Calculated properties

compound & system & functional & smallest distance between an copper atom and any aluminum atom [angstrom] & smallest distance between an copper atom and any scandium atom [angstrom] & additional expansion perpendicular to the boundary plane vs. the clean boundary [angstrom] \\
\hline
Cu substituting for Al at the Σ5 (310)[001] symmetric tilt grain boundary in L12 Al3Sc & 1.89 solute atoms per nm² & DFT (r2SCAN) & 2.54 & 3.08 & -0.10 \\